Computed values

| Formula | Symmetry | Theory | Remark | Energy of mixing from NaLiNb2O6 and NaLiTa2O6 in the R3 structure [meV/atom] |
|---|---|---|---|---|
| NaLiTaNbO<sub>6</sub> | R3, No. 146 | DFT (LDA) | doubtful: the cell and its end members may not have kept one structure | 1.516 |